{"compound": "SiO2 on the polar planes of SiC (4H polytype)", "system": "interstitial C (charge +1; spin moment 1 μB; 4.3 Å into the 4H-SiC from the interface at the Si face (0001) of 4H-SiC; nearest its centre are C at 0.0 Å, C at 1.3 Å and Si at 1.8 Å) in a stack", "method": "PBEsol on HSE06 geometries", "remark": "atoms' shifts narrowly missed their lab check; one small model of the interface", "defect-induced initial-state C 1s core-level shift for one atom 1.3 Å from the defect center [eV]": 1.59, "defect-induced initial-state Si 2p core-level shift for one atom 1.8 Å from the defect center [eV]": 0.18, "defect-induced initial-state Si 2p core-level shift for one atom 1.9 Å from the defect center [eV]": 0.88, "change in Si 2p binding energy on introducing the defect (initial-state model, 2-atom average at 2.6 Å from the defect centre) [eV]": 0.51, "defect-induced initial-state C 1s core-level shift for one atom 2.7 Å from the defect center [eV]": 0.14, "change in C 1s binding energy on introducing the defect (initial-state model, 2-atom average at 2.8 Å from the defect centre) [eV]": 0.55}